DFT results

Crystal & Case & Functional & Remark & Result \\
\hline
dissociation of adsorbed Ni(CH$_2$CHCH$_2$) into adsorbed Ni and adsorbed CH$_2$CHCH$_2$ on Si-terminated NiSi$_2$(111) precovered with 7.8 Si atoms/nm² & 1.15 nm² cell & optB88-vdW//rev-vdW-DF2 & this method puts whole depositions too far uphill; the surface itself rearranges & reaction energy (each species adsorbed separately) -0.28 eV \\
cyclopentadienyl transfer from adsorbed Al(CH$_3$CH(CH$_2$)CH$_3$)(Cp) to the Al/Ru-terminated RuAl(110) surface to leave adsorbed Al(CH$_3$CH(CH$_2$)CH$_3$) & - & r2SCAN+rVV10//rev-vdW-DF2 & this method puts whole depositions too far uphill; an adsorbate's ring lies on the surface, and has nearly left its metal; the slab's lower magnetic state isn't used & reaction energy (each species adsorbed separately) -0.55 eV \\
Si(110), with one F on each top Si atom & etch step (*Si)(*SiF)SiF2 + F2(g) → (*Si)SiF3 + *SiF2 (F2 breaking the Si-Si chain bond; once the site has reacted with 1 F2), 1.25 nm² cell & HSE06-D3(BJ)//r2SCAN+rVV10 with a ωB97M-V cluster correction & not checked against measurements; a ligand bridges two atoms, which the equation doesn't show; the molecule's second half may instead land elsewhere or escape & reaction energy (from the separated reactants to the product) -7.33 eV \\
reaction HCl* → Cl* + H* on Si-terminated CoSi$_2$(111) precovered with 5.4 N per nm² & 1.12 nm² cell & r2SCAN+rVV10//rev-vdW-DF2 & not checked against measurements; the surface itself rearranges; the layer rearranges into a lower form than its reference; an adsorbed state may be short-lived; only a state on top of the layer, and a chemisorbed one may have been missed; may include a further rebuilding of the surface; the layer is metastable & reaction energy (each species adsorbed separately) -1.23 eV \\
ALD surface step HI* + Cl* → HCl* + I* on Rh(111) with 6.0 nm⁻² of preadsorbed Cl & 1.01 nm² cell & RPBE//rev-vdW-DF2 & not checked against measurements & reaction energy (each species adsorbed separately) -0.64 eV \\
Si$_2$N$_2$O (amorphous) & reaction Si-N + HCl → Si-Cl + H-N of one molecule with one Si-N bond, at one 1.76 Å bond picked as typical, with the attacked Si bonded to 1 O and 3 N, and the leaving N to 3 Si at angles of 134° and 139° to the bond & rev-vdW-DF2 on r2SCAN+rVV10 geometries & the same calculation in r2SCAN+rVV10 missed its lab check on reaction energies; a learned potential made the glass & reaction energy (from the free gas and the empty glass, negative if favourable) 1.43 eV \\
Si$_{32}$C$_{16}$O$_{48}$H$_{32}$ supercell representing OSG (SiCOH) with one CH$_2$ bridge per three oxygen bridges & reaction Si-C + CH3OH → Si-OCH3 + H-C of one molecule with one Si-C bond, at one 1.85 Å bond picked as typical, with the attacked Si bonded to 2 O and 2 C, and the leaving C to 2 H and 2 Si at angles of 109°, 109° and 110° to the bond & PBE0-D3(BJ) on r2SCAN+rVV10 geometries & the same calculation in r2SCAN+rVV10 missed its lab check on reaction energies; the glass is a bond-switching model & reaction energy (from the free gas and the empty glass, negative if favourable) 0.21 eV \\
reaction NH* → H* + N* on Al/Ni-terminated NiAl(110) precovered with 7.5 Al(CH3) per nm² & 0.94 nm² cell & r2SCAN+rVV10//rev-vdW-DF2 & not checked against measurements; an adsorbed state may be short-lived & reaction energy (each species adsorbed separately) 0.78 eV \\
reaction Rh(CH$_2$CHCH$_2$)(CO)* → Rh(CO)* + CH$_2$CHCH$_2$* on Al/Rh-terminated RhAl(110) precovered with 4.9 AlCl per nm² & 1.01 nm² cell & rev-vdW-DF2 & this method puts whole depositions too far uphill; an adsorbed state may be short-lived & reaction energy (each species adsorbed separately) -0.48 eV \\
the reaction CH3Br* → CH3* + Br* on Si-terminated HfSi(210) (axes b < c < a) & - & optB88-vdW//rev-vdW-DF2 & not checked against measurements & reaction energy (each species adsorbed separately) -1.22 eV \\
surface reaction CH$_3$OH* → CH$_3$* + OH* on Mo(110) precovered with 1.7 PhEt/nm² & 1.75 nm² cell, PhEt: ethylbenzene & rev-vdW-DF2 & not checked against measurements; the search may have missed a lower arrangement of the layer & reaction energy (each species adsorbed separately) -1.94 eV \\
W(110) clean surface & reaction C5H5* → C5H4* + H* (ligand's decomposition on a metal; following CpH → C5H5* + H), 1.13 nm² cell & RPBE//r2SCAN+rVV10 & not checked against measurements & reaction energy -0.02 eV; reaction energy (to the product, at the best site found) -0.21 eV \\
reaction Hf(cyclo[C(CH2)CHCHCHCH])(CH3O)(MeCp)(CH3)* → Hf(CH3O)(MeCp)(CH3)* + cyclo[C(CH2)CHCHCHCH]* on Hf/N-terminated HfN(100) & - & r2SCAN+rVV10//rev-vdW-DF2 & this method puts whole depositions too far uphill; an adsorbate's ring lies on the surface, and has nearly left its metal & reaction energy (each species adsorbed separately) -0.09 eV \\
α-cristobalite SiO$_2$(101) with single silanols (one OH per surface Si) at 4.9 per nm² & reaction O-GaEt2* + OH → O-GaEt(OH)* + Et (ligand's substitution by a radical; following O-H* + GaEt3 → O-GaEt2* + C2H6; the grafted Ga is bonded to one O and one OH of the surface), 1.63 nm² cell & rev-vdW-DF2//r2SCAN+rVV10 & not checked against measurements & reaction energy (from the separated reactants to the separated products) -1.71 eV; reaction energy (from the separated reactants to the separated products, at the best site found) -1.94 eV; reaction energy (from the separated reactants to the adsorbed products, before desorption) -2.02 eV; desorption energy of the gaseous product 0.30 eV \\
the reaction AlF3* → AlF2* + F* on Pt(111) & - & rev-vdW-DF2 & this method puts whole depositions too far uphill & reaction energy (each species adsorbed separately) 1.16 eV \\
reaction Al(C2H5)2(hfac)* → Al(C2H5)2* + hfac* on Al/Cu-terminated η2-CuAl(001) (axes b < c < a) & hfac: hexafluoroacetylacetonate & r2SCAN+rVV10//rev-vdW-DF2 & this method puts whole depositions too far uphill & reaction energy (each species adsorbed separately) 0.87 eV \\
Hf$_2$Si$_2$O$_5$N$_2$ (amorphous) & reaction Si-O + HBr → Si-Br + H-O of one molecule with one Si-O bond, mean over 3 typical bonds & rev-vdW-DF2 on r2SCAN+rVV10 geometries & the same calculation in r2SCAN+rVV10 missed its lab check on reaction energies; a learned potential made the glass; the search is unsure in glasses with a metal; many such bonds gave no path; at some sites the attacked bond doesn't fully break & reaction energy (from the free gas and the empty glass, negative if favourable) 1.03 eV \\
Al(CH$_3$CH(CH$_2$)CH$_3$)(ads) + H(ads) → Al(ads) + CH$_3$CH(CH$_3$)CH$_3$(ads) on Ni$_2$Al$_3$(10$\bar{1}$1) (Al termination) & - & r2SCAN+rVV10//rev-vdW-DF2 & this method puts whole depositions too far uphill & reaction energy (each species adsorbed separately) 0.23 eV \\
surface reaction AlClF* → AlF* + Cl* on aluminum-terminated D023-ZrAl$_3$(110) & - & rev-vdW-DF2 & this method puts whole depositions too far uphill & reaction energy (each species adsorbed separately) 0.23 eV \\
ZrO$_2$ (amorphous) & reaction Zr-O + CH3OH → Zr-OCH3 + H-O of one molecule with one Zr-O bond, at one 2.01 Å bond picked for a low transition state, with the attacked Zr bonded to 7 O, and the leaving O to 2 Zr at an angle of 150° to the bond & r2SCAN+rVV10 & this method missed its lab check on reaction energies; a learned potential made the glass; other bonds change too; the search is unsure in glasses with a metal; the molecule falls apart with no barrier; includes a lasting rearrangement of the glass & reaction energy (from the free gas and the empty glass, negative if favourable) -0.26 eV \\
CaMgSi$_2$O$_6$ (amorphous) & reaction Ca-O + H2 → Ca-H + H-O of one molecule with one Ca-O bond, at one 2.31 Å bond picked for a low transition state, with the attacked Ca bonded to 6 O, and the leaving O to 1 Si and 2 Ca at angles of 108° and 132° to the bond & r2SCAN on r2SCAN+rVV10 geometries & the same calculation in r2SCAN+rVV10 missed its lab check on reaction energies; a learned potential made the glass; other bonds change too; the search is unsure in glasses with a metal; the attacked bond doesn't fully break & reaction energy (from the free gas and the empty glass, negative if favourable) 0.95 eV \\
Si$_{28}$B$_6$P$_4$O$_{75}$ model of BPSG with three B and two P for every 14 Si & reaction B-O + CH3OH → B-OCH3 + H-O of one molecule with one B-O bond, mean over 3 typical bonds & PBE0-D3(BJ) on r2SCAN+rVV10 geometries & the same calculation in r2SCAN+rVV10 missed its lab check on reaction energies; the glass is a bond-switching model; at some sites the attacked bond doesn't fully break; at some sites the energy may include a settling of the glass & reaction energy (from the free gas and the empty glass, negative if favourable) 0.08 eV \\
the reaction cyclo[CH(SiI2)CHCHCHCH]* → cyclo[CH(SiI)CHCHCHCH]* + I* on Ni/Si-terminated NiSi(010) (axes b < a < c) & - & RPBE//rev-vdW-DF2 & not checked against measurements; a bond is so stretched that an adsorbate may be little more than its pieces & reaction energy (each species adsorbed separately) -0.43 eV \\
adsorbate-free GaSb(110) & etch step (*Sb)2(*SbF)GaF → the surface without it + GaF(g) (GaF leaving; once the site has reacted with 1 F2), 1.58 nm² cell & RPBE//r2SCAN+rVV10 & not checked against measurements & reaction energy (to the separated products) 0.85 eV; desorption energy of the gaseous product 0.37 eV \\
reaction Sc(MeCp)2* → Sc(MeCp)* + (MeCp)* on Sc/Si-terminated ScSi(010) (axes c < a < b) & - & optB88-vdW//rev-vdW-DF2 & this method puts whole depositions too far uphill & reaction energy (each species adsorbed separately) 0.74 eV \\
the reaction Al(dmap)I* → Al(dmap)* + I* on Al/Cu-terminated θ-CuAl2(101) & dmap: 1-dimethylamino-2-propoxide & optB88-vdW//rev-vdW-DF2 & this method puts whole depositions too far uphill & reaction energy (each species adsorbed separately) 0.09 eV \\
bare (001) surface of monoclinic WO$_3$ & etch step *OH + *OH → *O + H2O(g) (H2O forming from OH and a neighbouring OH; once the site has reacted with 2 HF), 1.08 nm² cell & r2SCAN+rVV10 & not checked against measurements; other bonds change too; the initial surface may have a lower form & reaction energy (to the separated products, at the best site found) 0.76 eV \\
Ge(111), with one H on each top Ge atom & etch step I(g) → I (on its neighbour Ge), with the surface's Ge-Ge parted (the first reaction of I• near the Ge-Ge back bond of (*Ge)GeI3; once the site has reacted with 2 HI), 1.25 nm² cell & r2SCAN+rVV10 & not checked against measurements; its electronic state is in doubt; without the halogen atom's spin-orbit coupling & reaction energy (from the separated reactants to the product) -1.21 eV \\
C(100)-(2×1):H diamond, singly H-terminated dimer atoms & etch step (*C)2(*CH)CH + F2(g) → (*C)(*CH)CHF + *CF (F2 breaking the C-C back bond), 1.01 nm² cell & r2SCAN+rVV10 & not checked against measurements; other bonds change too & reaction energy (from the separated reactants to the product) 0.49 eV \\
(110)-oriented rutile TiO$_2$ with a bare surface & ligand transfer O* + PCl3 → O-PCl2* + Cl*, which hands Cl to a top Ti atom (originally bonded to 5 O), 1.15 nm² cell & r2SCAN+rVV10 & not checked against measurements; sensitive to the slab's thickness & reaction energy (from the separated reactants to the product, at the best site found) -2.09 eV \\
GeSe$_2$ (amorphous) & reaction Ge-Se + H2O → Ge-OH + H-Se of one molecule with one Ge-Se bond, at one 2.39 Å bond picked as typical, with the attacked Ge bonded to 4 Se, and the leaving Se to 2 Ge at an angle of 78° to the bond & PBE0-D3(BJ) on r2SCAN+rVV10 geometries & the same calculation in r2SCAN+rVV10 missed its lab check on reaction energies; a learned potential made the glass & reaction energy (from the free gas and the empty glass, negative if favourable) 0.48 eV \\
2×1-reconstructed 3C-SiC(001) surface, otherwise fully H-terminated & reaction SiH2(g) → SiH2* (addition to dangling bonds; one Si atom bonds to the bare site) at a bare Si atom, a neighbouring Si bears H, 1.52 nm² cell & RPBE//r2SCAN+rVV10 & not checked against measurements; a structure isn't fully relaxed & reaction energy (from the separated reactants to the product) -2.05 eV \\